DFT results

With DFT-HSE06, we obtain for neodymium thorium sulfide (Nd₂ThS₅) (space group Pnma) (remark: 4f levels left out) a theoretical least direct gap of 2.24 eV, a theoretical band gap with spin-orbit coupling of 2.16 eV and a theoretical least direct gap with spin-orbit coupling of 2.16 eV.
Calculations on MgNa₃HP₂O₈ (space group P-1) with DFT-HSE06 yield a theoretical least direct gap of 6.94 eV and a theoretical band gap with spin-orbit coupling of 6.94 eV.
Calculations on C5H11KO8S (space group P21) with r2SCAN+rVV10 yield a theoretical least direct gap of 5.90 eV.
With DFT-HSE06, we obtain for C₁₀H₈Br₂CuN₂ (space group C2/c) a theoretical least direct gap of 2.90 eV.
With DFT-HSE06, we obtain for sodium lithium manganese bromide (NaLi₂MnBr₆) (space group P1) a theoretical least direct gap of 1.15 eV.
Calculations on Rb₃CO₃F (space group R-3c) with GW (G₀W₀@r2SCAN) yield a theoretical least direct gap of 7.08 eV, a quasiparticle weight at valence top of 0.80, a quasiparticle weight at conduction bottom of 0.89, a theoretical band gap with spin-orbit coupling of 7.08 eV and a theoretical least direct gap with spin-orbit coupling of 7.08 eV.
Calculations on CsAs₄F₁₃ (space group I-4) with DFT-HSE06 yield a theoretical least direct gap of 7.09 eV and a theoretical band gap with spin-orbit coupling of 6.85 eV.
With DFT-HSE06, we obtain for C₁₃H₁₄N₆O₃ (space group P-1) a theoretical least direct gap of 4.27 eV and a theoretical band gap with spin-orbit coupling of 4.25 eV.
With DFT-HSE06, we obtain for MgTeO₃·6H₂O (space group R3) a theoretical least direct gap of 5.88 eV, a theoretical band gap with spin-orbit coupling of 5.69 eV and a theoretical least direct gap with spin-orbit coupling of 5.73 eV.
Calculations on C9H19O5P (space group P-1) with r2SCAN+rVV10 yield a theoretical least direct gap of 5.61 eV.
Calculations on lithium zirconium nitride (LiZr₂N₃) (space group Immm) with DFT-HSE06 yield a theoretical least direct gap of 1.71 eV and a theoretical band gap with spin-orbit coupling of 1.60 eV.
With DFT-HSE06, we obtain for MnTiMoO6 (space group P42nm) a theoretical least direct gap of 1.40 eV.
Calculations on SrPuB₂O₆ (space group R-3) with DFT-r2SCAN yield a theoretical least direct gap of 1.34 eV and a theoretical band gap with spin-orbit coupling of 1.31 eV.
With DFT-HSE06, we obtain for C₁₅H₁₄N₂O (space group P-1) a theoretical least direct gap of 4.88 eV and a theoretical band gap with spin-orbit coupling of 4.88 eV.
With DFT-HSE06, we obtain for thallium indium bromide (TlIn₄Br₅) (space group Immm) a theoretical least direct gap of 1.72 eV, a theoretical band gap with spin-orbit coupling of 1.65 eV and a theoretical least direct gap with spin-orbit coupling of 1.65 eV.
Calculations on potassium calcium rhodium hydride (KCaRhH₆) (space group F-43m) with DFT-r2SCAN yield a theoretical least direct gap of 3.36 eV.